Calculations on WS2 (dopant: Nb, doping density: 10^20.6/cm³, growth: 850 °C at anion share 0.85) with our DFT code (r2SCAN) yield a log10 of the free hole concentration p in cm⁻³ of 20.60 and a chemical potential excess over saturation of -0.0799 eV.
With VASP (PBEsol with hybrid band edges), we obtain for a 4H-SiC crystal grown in hydrogen (10^−4 bar, 1600 °C, anion share 0.9) with Al incorporated at 10^19 cm⁻³ and then heat-treated at 1250 °C (remark: hydrogen from H2 or its compound with the anion, whichever gives it the lower chemical potential) a log10 of the free hole concentration p in cm⁻³ of 16.63, a decimal logarithm of the compensation charge density in cm⁻³ of 15.59, a log10 concentration at the solubility limit (at./cm³) of 19.44 and a chemical potential excess over saturation of -0.280 eV.